Computed values

| Compound | Symmetry | System | Functional | Remark | Surface energy [J/m2] |
|---|---|---|---|---|---|
| FeNi5Al2 intermetallic | Cmmm | (1 1 0) surface | r2SCAN meta-GGA | - | 2.39 |
| (01-12) PuNi3-type YIr3 surface | - | - | r2SCAN meta-GGA | - | 2.14 |
| barium iron tin oxide (Ba24FeSn7O40) | C2 | (2 2 -1) surface | r2SCAN meta-GGA | - | 0.62 |
| BiGa15Te8Se32 | I-4 | (110) surface | r2SCAN meta-GGA | may be polar | 0.40 |
| (0001) A-type lanthana surface | - | - | r2SCAN meta-GGA | - | 0.80 |
| Y2MgCu2 | P4/mbm | (221) surface | r2SCAN meta-GGA | - | 1.24 |
| La3InTe2 | Immm | (105) surface | r2SCAN meta-GGA | - | 0.63 |
| TiNbGa intermetallic | P63/mmc | (10-10) surface | r2SCAN meta-GGA | - | 2.40 |
| (10-10) La2Si3O9 surface | P63/m | - | r2SCAN meta-GGA | - | 0.90 |
| CaHf4N5 | R-3m | (10-17) surface | r2SCAN meta-GGA | - | 1.73 |
| titanium tin hydride (TiSn15H64) | P1 | (0 1 -1) surface | r2SCAN+rVV10 | - | 0.08 |
| Fe3Pb2 intermetallic | R-3m | (10-11) surface | r2SCAN meta-GGA | - | 0.65 |
| (2 0 -1) SbB3O6 surface | C2 | - | r2SCAN meta-GGA | - | 0.59 |
| Ta2Be3 intermetallic | Cmcm | (0 6 1) surface | r2SCAN meta-GGA | - | 3.14 |
| barium cobalt silicide (BaCo2Si2) | I4/mmm | (0 0 1) surface, spin-restricted | r2SCAN meta-GGA | - | 0.91 |
| Sc2PdAg intermetallic | P4/mmm | (0 0 1) surface | r2SCAN meta-GGA | - | 1.33 |
| Tl2HgSiTe4 | I-42m | (100) surface | r2SCAN meta-GGA | - | 0.17 |
| (2 0 1) carbon disulphide surface | Cmce | - | r2SCAN+rVV10 | - | 0.11 |
| (0001) dolomite-type MnSn(BO3)2 surface | - | - | r2SCAN+U | - | 1.06 |
| sodium thallium selenide (NaTl3Se4) | P4/mcc | (1 1 0) surface | r2SCAN meta-GGA | - | 0.17 |
| TaV3C | Pnma | (203) surface | DFT (PBEsol) | - | 3.06 |
| YMg16Al12 intermetallic | I-43m | (2 1 1) surface | r2SCAN meta-GGA | - | 0.84 |
| ZrMnFe intermetallic | Amm2 | (2 1 3) surface | r2SCAN meta-GGA | - | 2.11 |
| zinc beryllium oxide (ZnBeO2) | I-42d | (1 0 2) surface | r2SCAN+rVV10 | - | 1.53 |
| lithium silver fluoride (Li2AgF4) | P21/c | (0 1 0) surface | r2SCAN meta-GGA | - | 0.32 |
| Pt6Si5 | P21/m | (10-1) surface | r2SCAN meta-GGA | - | 1.67 |
| (1 0 1) Cd2SiS4 surface | I-42m | - | r2SCAN meta-GGA | - | 0.32 |
| TiP-type ZrAs | P63/mmc | (10-12) surface | r2SCAN meta-GGA | - | 1.42 |
| NbPtMoS7 | C2/m | (001) surface | r2SCAN+D4 | - | 0.44 |
| SrAcRh intermetallic | Pmmn | (0 1 3) surface | r2SCAN meta-GGA | - | 0.42 |
| (0 1 0) TlAg7Cd16Ga8S32 surface | Cm | - | r2SCAN meta-GGA | perhaps lowered by a distortion | 0.62 |
| magnesium mercury cadmium sulfide (Mg8Hg3CdS12) | P1 | (1 1 -1) surface | r2SCAN meta-GGA | - | 0.55 |